DFT results

Calculations on a neutral aluminum antisite on the titanium site in TiRuNiAl [F-43m, no. 216] (32-atom cell) with r²SCAN yield a density of states within about 0.4 eV of the Fermi level of 0.614 states/eV per atom.

With r2SCAN+D3(BJ), we obtain for ZrNb3V8 [P3m1, no. 156] a density of states within about 0.4 eV of the Fermi level of 1.135 states/eV per atom.

With r²SCAN, we obtain for Sb substituting for Si in La2Cr2CSi2 [I4/mmm] (10% Sb) a density of states within about 0.4 eV of the Fermi level of 0.774 states/eV per atom.

Calculations on Mo substituting for Pd (site 1 of 4) in Pd20Te7 [R-3] (1 in 20) with r2SCAN+SOC yield a density of states within about 0.4 eV of the Fermi level of 0.495 states/eV per atom.

Calculations on a neutral tellurium interstitial in ordered YTe0.5S0.5 [P6_3/mmc, no. 194] (32-atom cell) with r²SCAN yield a density of states within about 0.4 eV of the Fermi level of 0.313 states/eV per atom.

Calculations on a neutral gallium antisite on the iridium site in BaIrPtGa2 [P4/nmm, no. 129] (30-atom cell) with r2SCAN+SOC yield a density of states within about 0.4 eV of the Fermi level of 0.474 states/eV per atom.

Calculations on a neutral titanium antisite on the zirconium site in ZrTi3N [Pm-3m, no. 221] (35-atom cell) with HSE yield a density of states within about 0.4 eV of the Fermi level of 0.741 states/eV per atom.

Calculations on a substitutional zinc impurity at the germanium site in Heusler FeCo2Ge (1 in 8) with r²SCAN yield a density of states within about 0.4 eV of the Fermi level of 0.203 states/eV per atom, a spin polarisation near the Fermi level of 57.72 %, a net spin moment of the cell of 46 μB and a largest spin moment on one atom of 3.092 μB.

With r²SCAN, we obtain for L10 NiFe [P4/mmm] a density of states within about 0.4 eV of the Fermi level of 0.623 states/eV per atom, a spin polarisation near the Fermi level of -57.17 % and a largest spin moment on one atom of 2.956 μB. In experiments on Fe0.5Ni0.5 (alloy, Fm-3m), the ordered moment is 2.54 μB (single crystal, for Fe, 300 K, disordered, neutron scattering).

Calculations on Pt2Al3 [P-3m1, no. 164] with HSE12s yield a density of states within about 0.4 eV of the Fermi level of 0.155 states/eV per atom.

With HSE, we obtain for a substitutional molybdenum impurity at the bismuth site in La8Bi3Te4Se [R-3m, no. 166] (1 in 6) a density of states within about 0.4 eV of the Fermi level of 0.373 states/eV per atom.

With GGA-PBEsol, we obtain for Y2IrNi3As4 [P-4m2, no. 115] a density of states within about 0.4 eV of the Fermi level of 0.493 states/eV per atom.

With rVV10, we obtain for P substituting for S (site 1 of 4) in TaSn3S8 [P2/m] (1 in 16) a density of states within about 0.4 eV of the Fermi level of 0.375 states/eV per atom.

Calculations on La2Mo2O7 [I4_1/amd, no. 141] with optB88-vdW yield a density of states within about 0.4 eV of the Fermi level of 0.319 states/eV per atom, a spin polarisation near the Fermi level of 84.32 % and a largest spin moment on one atom of 1.653 μB.

Calculations on a substitutional gallium impurity at the tungsten site in NbW2MoS8 [Imm2, no. 44] (1 in 4) with HISS yield a density of states within about 0.4 eV of the Fermi level of 0.274 states/eV per atom.

With r²SCAN, we obtain for a substitutional germanium impurity at the aluminum site in VAl12 [Im-3, no. 204] (1 in 24) a density of states within about 0.4 eV of the Fermi level of 0.455 states/eV per atom.